DFT results

| formula | space group | case | method | remark | result | lab value |
|---|---|---|---|---|---|---|
| HfCl4 adsorbed on amorphous SiO2 with 4.1 F per nm² | - | coverage 0.69 per nm², intact | r2SCAN+rVV10 | one small patch, and a learned potential made the glass; the surface is metastable, as it has a lower form | shortest adsorbate–surface Hf–F distance 2.71 Å; largest Hf-Cl bond length change upon adsorption 0.021 Å | - |
| Ge + Sr system (two neutral atoms in free space) | - | head-on approach along the lowest potential curve found, at the stated c.m. energy | scalar-relativistic ωB97M-V | not checked against measurements | distance of closest approach r0 at E = 1000 eV 0.614 Å; distance of closest approach r0 at E = 3000 eV 0.4298 Å | - |
| clean (100) surface of TiN | - | MoO2Br2 adsorbed on a full inhibitor layer of butanethiol (bound by BuSH → C4H9S* + ½ H2; 5.6 per nm²), less one molecule per cell,, supercell area of 1.78 nm² | transition-state theory on optB88-vdW//r2SCAN+rVV10 | not checked against measurements; it binds more strongly between the inhibitors; its electronic state is in doubt; rates may be too high at low temperature; the reference layer relaxed to a lower form; with estimated vibrations | decadic logarithm of the molecular desorption rate constant in s⁻¹ at 250 °C 12.8 | - |
| WSi2(2 1 1) | I4/mmm | outer planes as cut: Si/W/Si/Si at depths of 0.0/0.5/1.0/1.4 Å, axes: 3.2 × 3.2 × 7.9 Å | r2SCAN+rVV10//rev-vdW-DF2 | not checked against measurements | work function Φ 4.68 eV | WSi2 (I4/mmm): work function 4.7 eV (300 K) |